Computed values

Pt4B [R-3m] by DFT (r2SCAN) → electron occupation of the 5d subshell per platinum atom 8.9, occupied Pt 5d band center relative to the Fermi level -3.44 eV, electron occupation of the 2p subshell per boron atom 2.4, occupied B 2p band center relative to the Fermi level -5.63 eV
IrRuFeW [Pmmm] by DFT (r2SCAN) → electron occupation of the 5d subshell per tungsten atom 4.8, occupied W 5d band center relative to the Fermi level -3.75 eV, electron occupation of the 3d subshell per iron atom 6.6, occupied Fe 3d band center relative to the Fermi level -3.00 eV, electron occupation of the 4d subshell per ruthenium atom 7.3, occupied Ru 4d band center relative to the Fermi level -3.17 eV
Ag2PtLa5 [Pbam] by DFT (r2SCAN) → electron occupation of the 5d subshell per lanthanum atom 2.2, occupied La 5d band center relative to the Fermi level -1.57 eV, electron occupation of the 4f subshell per lanthanum atom 0.1, occupied La 4f band center relative to the Fermi level -1.65 eV, electron occupation of the 5d subshell per platinum atom 8.8, occupied Pt 5d band center relative to the Fermi level -3.78 eV
YSc5In3 [P63/mcm] by DFT (r2SCAN) → electron occupation of the 5p subshell per indium atom 2.8, occupied In 5p band center relative to the Fermi level -1.81 eV
Ba2Pt6SbP [C2/m] by DFT (r2SCAN) → electron occupation of the 5p subshell per barium atom 6.0, occupied Ba 5p band center relative to the Fermi level -13.49 eV, electron occupation of the 5d subshell per platinum atom 9.1, occupied Pt 5d band center relative to the Fermi level -3.24 eV, electron occupation of the 5s subshell per antimony atom 1.6, occupied Sb 5s band center relative to the Fermi level -10.72 eV
Rh2Ba6AsBr3 [C2/m] by r2SCAN+rVV10 → electron occupation of the 4p subshell per arsenic atom 4.9, barycentre of the filled part of the As 4p band referenced to the valence band edge Ev -0.75 eV, electron occupation of the 4p subshell per bromine atom 5.8, barycentre of the filled part of the Br 4p band referenced to the valence band edge Ev -4.35 eV
AlAu3Ba2Ge4 [P-4m2] by DFT (r2SCAN) → electron occupation of the 5p subshell per barium atom 6.0, occupied Ba 5p band center relative to the Fermi level -13.49 eV, electron occupation of the 5d subshell per gold atom 9.6, occupied Au 5d band center relative to the Fermi level -5.04 eV, electron occupation of the 3p subshell per aluminum atom 2.1, occupied Al 3p band center relative to the Fermi level -4.32 eV
SbSBr [Pnma] by r2SCAN+rVV10 → electron occupation of the 5s subshell per antimony atom 1.9, barycentre of the filled part of the Sb 5s band referenced to the valence band edge Ev -7.71 eV, electron occupation of the 5p subshell per antimony atom 2.3, electron occupation of the 3p subshell per sulfur atom 4.5, barycentre of the filled part of the S 3p band referenced to the valence band edge Ev -2.52 eV, electron occupation of the 4p subshell per bromine atom 5.4
C19H18FNO [P21] by r2SCAN+rVV10 → electron occupation of the 2p subshell per nitrogen atom 3.8, barycentre of the filled part of the N 2p band referenced to the valence band edge Ev -5.85 eV, electron occupation of the 2p subshell per fluorine atom 5.3, barycentre of the filled part of the F 2p band referenced to the valence band edge Ev -4.91 eV
CaSrO2 [P4/mmm] by DFT (r2SCAN) → electron occupation of the 2p subshell per oxygen atom 5.4, barycentre of the filled part of the O 2p band referenced to the valence band edge Ev -1.00 eV
Ni6GeSi [P4/mmm] by DFT (r2SCAN) → electron occupation of the 3p subshell per silicon atom 3.0, occupied Si 3p band center relative to the Fermi level -5.12 eV
C14H18BrF2NO3 [P21] by r2SCAN+rVV10 → electron occupation of the 2p subshell per nitrogen atom 3.9, barycentre of the filled part of the N 2p band referenced to the valence band edge Ev -4.62 eV, electron occupation of the 4p subshell per bromine atom 5.0, barycentre of the filled part of the Br 4p band referenced to the valence band edge Ev -2.10 eV, electron occupation of the 2p subshell per fluorine atom 5.2, barycentre of the filled part of the F 2p band referenced to the valence band edge Ev -5.94 eV
In6Ba4O13 [Iba2] by DFT (r2SCAN) → electron occupation of the 2p subshell per oxygen atom 5.1, barycentre of the filled part of the O 2p band referenced to the valence band edge Ev -2.37 eV
FeB-type titanium monosilicide by DFT (r2SCAN) → electron occupation of the 3d subshell per titanium atom 3.1, occupied Ti 3d band center relative to the Fermi level -2.01 eV, electron occupation of the 3p subshell per silicon atom 3.0, occupied Si 3p band center relative to the Fermi level -4.00 eV
Mg4Ga2Sn3 [P-1] by DFT (r2SCAN) → electron occupation of the 5p subshell per tin atom 3.2, occupied Sn 5p band center relative to the Fermi level -2.99 eV
Sc4PdPt3 [P4/mmm] by DFT (r2SCAN) → electron occupation of the 3d subshell per scandium atom 1.8, occupied Sc 3d band center relative to the Fermi level -2.95 eV, electron occupation of the 4d subshell per palladium atom 9.3, occupied Pd 4d band center relative to the Fermi level -3.63 eV, electron occupation of the 5d subshell per platinum atom 9.0, occupied Pt 5d band center relative to the Fermi level -3.87 eV
RbCrUO6(OH)·H2O [P21/c] by DFT (r2SCAN) → electron occupation of the 4p subshell per rubidium atom 6.0, barycentre of the filled part of the Rb 4p band referenced to the valence band edge Ev -7.92 eV, electron occupation of the 3d subshell per chromium atom 3.9, barycentre of the filled part of the Cr 3d band referenced to the valence band edge Ev -3.69 eV, electron occupation of the 6d subshell per uranium atom 1.7, barycentre of the filled part of the U 6d band referenced to the valence band edge Ev -3.06 eV
Ga2CuLa3 [Pnma] by DFT (r2SCAN) → electron occupation of the 5d subshell per lanthanum atom 2.1, occupied La 5d band center relative to the Fermi level -1.56 eV, electron occupation of the 4f subshell per lanthanum atom 0.1, occupied La 4f band center relative to the Fermi level -1.05 eV, electron occupation of the 3d subshell per copper atom 9.6, occupied Cu 3d band center relative to the Fermi level -3.27 eV
CaBiBF10 [P21/c] by DFT (r2SCAN) → electron occupation of the 2p subshell per fluorine atom 5.6, barycentre of the filled part of the F 2p band referenced to the valence band edge Ev -1.47 eV
Cs(NH3)2Te [C2/c] by r2SCAN+rVV10 → electron occupation of the 5s subshell per tellurium atom 1.9, occupied Te 5s band center relative to the Fermi level -10.90 eV, electron occupation of the 5p subshell per tellurium atom 4.7, occupied Te 5p band center relative to the Fermi level -2.28 eV
Ni9Hf2Ge [P4/mmm] by DFT (r2SCAN) → electron occupation of the 4p subshell per germanium atom 3.1, occupied Ge 4p band center relative to the Fermi level -5.05 eV
reidite (ZrSiO4) [I41/a] by DFT (r2SCAN) → electron occupation of the 4d subshell per zirconium atom 1.7, barycentre of the filled part of the Zr 4d band referenced to the valence band edge Ev -3.75 eV, electron occupation of the 3p subshell per silicon atom 0.8, barycentre of the filled part of the Si 3p band referenced to the valence band edge Ev -4.66 eV, electron occupation of the 2p subshell per oxygen atom 5.0, barycentre of the filled part of the O 2p band referenced to the valence band edge Ev -2.84 eV
Sn2Ni2Y [I4/mmm] by DFT (r2SCAN) → electron occupation of the 4d subshell per yttrium atom 2.1, occupied Y 4d band center relative to the Fermi level -2.22 eV, electron occupation of the 3d subshell per nickel atom 9.0, occupied Ni 3d band center relative to the Fermi level -1.76 eV, electron occupation of the 5s subshell per tin atom 1.4, occupied Sn 5s band center relative to the Fermi level -8.08 eV
InNb2Ta3 [C2/m] by DFT (r2SCAN) → electron occupation of the 5d subshell per tantalum atom 3.9, occupied Ta 5d band center relative to the Fermi level -1.78 eV, electron occupation of the 4d subshell per niobium atom 4.3, occupied Nb 4d band center relative to the Fermi level -1.73 eV, electron occupation of the 5s subshell per indium atom 1.0, occupied In 5s band center relative to the Fermi level -6.49 eV